Computed values

Pb5SeTe4 (C2/m) (+1% biaxial strain in the (010) plane) was studied in LDA, where its strain energy equals 1.921 meV per atom and its average in-plane normal stress (+ tensile, − compressive) equals 0.951 GPa.
Within HSEsol, CrTa₅ (C2/m, #12) (under uniaxial strain of +2% in the [001] direction, other dimensions fixed) is found to have a N(E) within ~0.2 eV of E_F of 0.835 states/eV per atom, a strain energy of 5.968 meV per atom and an applied uniaxial stress (σ > 0 for tension) of 5.674 GPa.
Ca₂Cu₂Ga (C2/m, #12) was studied in r2SCAN, where its cell volume per atom equals 20 Å³ per atom.
Ag₂CoSn (P6₃/mmc, #194) was studied in PBEsol (remark: doubtful), where its largest local magnetic moment (spin contribution) equals 0.302 μB.